DFT results

According to r2SCAN shifted to the HSE06 gap, CuGaSTe (space group Cc) has a refractive index at 589 nm for light polarized at 45° to a of 3.35, a refractive index n along [010] at λ = 589 nm of 3.42 and an index of refraction at 589 nm for light polarized 10° from the c-axis of 3.50.